Calculated properties

| formula | space group | case | functional | remark | change in volume [%] |
|---|---|---|---|---|---|
| Ba2CaCu2Tl2O8 | I4/mmm | at 4 GPa | DFT-r2SCAN | - | -3.814 |
| Ga₅Al₃Te₃Se₅ | P3m1 | 2 GPa | HSE06+D3 | - | -7.335 |
| tetragonal SrCuO₂ | - | 2 GPa | DFT-r2SCAN | - | -1.621 |
| AlB₅N₆ | P3m1 | 9 GPa | DFT-PBEsol | - | -2.546 |
| manganese hydride MnH₂ | I4/mmm | 5 GPa | DFT-PBEsol | not the ground state | -3.558 |
| lead tin magnesium sulfide Pb₂Sn₂MgS₅ | R3m | 8 GPa | DFT-r2SCAN | - | -10.02 |
| Sc-Rh-Au-Ga compound Sc₄RhAu₂Ga | R3̄m | 6 GPa | DFT-r2SCAN | - | -4.644 |
| Al₂GeS | I4̄2d | 2 GPa | DFT-HSE06 | - | -2.707 |
| C₁₀H₇Sb₃ | P1̄ | 1.5 GPa | rVV10 | - | -9.898 |
| ThCr2Ge2 | I4/mmm | at 2.5 GPa | DFT-PBEsol | - | -1.951 |
| Sr-Au-Ga compound SrAu₂Ga₂ | P4/nmm | 4 GPa | DFT-r2SCAN | - | -4.525 |
| Mg₃Ag₂P₂S | P4/mmm | 8 GPa | DFT-r2SCAN | - | -7.907 |